Simulation summary

Crystal	Space group	Case	Functional	Result
CdLi2Se4Si	P-421m	Ag_Cd defect	the study of a defect in DD-RSH-CAM (with r²SCAN's lattice and size correction)	depth of the defect donor level below the conduction band edge (DD-RSH-CAM functional) 3.06 eV; acceptor charge transition level (CTL) of the defect above E_V in DD-RSH-CAM 0.72 eV; DD-RSH-CAM energy separation between the deepest defect level and the nearer of the VBM and CBM 0.72 eV
AgAsLi2S4	I-4	V_S defect	the study of a defect in DD-RSH-CAM (with r²SCAN+rVV10's lattice and size correction)	depth of the defect donor level below the conduction band edge (DD-RSH-CAM functional) 2.65 eV; energy distance from the anion vacancy's deepest charge transition level to the closer band edge with the DD-RSH-CAM hybrid functional 0.97 eV